When Te2O3F2 (space group #2) (+2% biaxial strain in the (001) plane, other dimensions held) is calculated with r²SCAN+D4, the calculated band gap is 3.89 eV.
We ran WC on K2MgSnTe4 (space group #121) and found that its electron effective mass is 0.38 m_e.
We ran DFT (PBEsol) on HfPbGe2O8 (space group #10) and found that its transverse speed of sound in a polycrystal is 3.329 km/s and its elastic Debye temperature is 493.2 K.
When BiS2 (space group #12) is calculated with MACE-MPA-0+D3(BJ) (machine-learned potential), the volume is 23.1 Å³/atom.